First-principles data

4H-silicon carbide, F(i)-Ti(Si) associate, 4H polytype, charge 0, spin 1/2, on the quasi-cubic site of Si, about Cs symmetry, nucleus: Ti with 1 F at 1.87 Å, 4 C at 1.99 to 2.20 Å and 3 Si at 2.53 to 2.58 Å, part of the defect and with the most spin / DD-PBE0 on HSE06 geometries (remark: this charge is never the stable one) / net spin on the atom (in its Voronoi cell) 0.603 electrons
monoclinic hafnium oxide, W(Hf)-Ba(Hf) associate, charge -1, spin 1/2, about C1 symmetry, nucleus: Hf with 7 O at 2.06 to 2.19 Å, 3.24 Å from the atom with the most spin / HSE / net spin on the atom (in its Voronoi cell) 0.004 electrons / net s spin on the atom (in its PAW sphere) 0.001 electrons / net p spin on the atom (in its PAW sphere) 0.001 electrons / net d spin on the atom (in its PAW sphere) 0.002 electrons